DFT results

r2SCAN meta-GGA run on Sc4Ni2PdZn (R-3m) finished: interband ε2 at 0.5 eV = 48, interband ε2 at 0.75 eV = 21, interband ε2 at 1 eV = 11, interband ε2 at 1.25 eV = 7.7, interband ε2 at 1.5 eV = 6.8, interband ε2 at 2 eV = 8.4
r2SCAN meta-GGA run on Nb2W3Mo2 (R-3m, No. 166) finished: DOS at EF with SOC = 0.43 per eV per atom
r2SCAN meta-GGA run on La5Ni2Te (I4/mcm, No. 140) finished: Vzz(Te) = 1.94 ×10²¹ V/m², ηQ(Te) = 0.00
r2SCAN meta-GGA run on KTiTaO5 (Pnma, No. 62) finished: atomization energy per atom with SOC = 6.46 eV per atom
r2SCAN meta-GGA run on Tl2Hg3F8 (C2/m, No. 12) finished: electron mass in a direction 13° away from the perpendicular to the b–c plane = 0.46 m₀, effective mass mn* for electrons 13° away from the c axis = 0.82 m₀, conduction-band effective mass along b = 1.0 m₀
r2SCAN+rVV10 run on KGeBr3 (P21/m, No. 11) finished: average net Bader charge per K atom = 0.86 e, average net Bader charge per Ge atom = 0.93 e, average net Bader charge per Br atom = -0.60 e
r2SCAN meta-GGA run on BaTh(PO4)2 (C2, No. 5) finished: V/N = 14.6 Å³ per atom
r2SCAN meta-GGA run on Ba3Sr3ZnIn2 (P-62m, No. 189) finished: ρλ along the worst axis = 53.6 ×10⁻¹⁶ Ω m², transport spin polarisation = -2 %